DFT results

When Sn substituting for Zn (site 2 of 2) in MgZn4O5 (I4/mmm) (1 in 20) is calculated with DFT (LDA) (remark: doubtful), the computed maximum bandgap in the neighbourhood of the Fermi energy is 0.739 eV. Measurements on Zn0.8Mg0.2O (alloy, wurtzite, P63mc) find an optical gap of 3.75 eV (film, 300 K, nominal composition, Mg fraction 0.1725 by EDX, Tauc plot of absorption). We ran r2SCAN+rVV10 on a neutral O vacancy (site 8 of 8) in ZrTi$_3$O$_8$ (Pm) (24 atoms per supercell) and found that its computed maximum bandgap in the neighbourhood of the Fermi energy is 2.990 eV and its computed HOMO-LUMO gap is 0.618 eV.